DFT results

crystal & system & functional & remark & dissolution energy per atom from gaseous F$_2$ at the most stable site [eV] \\
\hline
additional F atom in a-Ti$_{47}$N$_{33}$O$_{20}$ & not ZPE-corrected, lowest-energy site of one cell, surrounding Ti atoms at 2.05, 2.23 and 2.25 Å & RPBE on rescaled r2SCAN geometries & not checked against measurements; a cell of the glass isn't fully settled; a most stable site has a host atom moved to another place, and a lower one may have been missed; a learned potential made the glass & -4.55 \\